Y<sub>6</sub>As<sub>5</sub>Te in C2/m | r²SCAN+rVV10 | formation energy: -1.82 eV/atom
Hf<sub>4</sub>Mn<sub>7</sub>Ge<sub>6</sub> in Im-3m | r2SCAN meta-GGA | formation energy: -0.40 eV/atom
beta-Li<sub>5</sub>AlO<sub>4</sub> | r2SCAN meta-GGA | formation energy: -2.39 eV/atom
Lu<sub>2</sub>Os<sub>2</sub>Si<sub>2</sub>C in C2/m | r2SCAN meta-GGA | formation energy: -0.76 eV/atom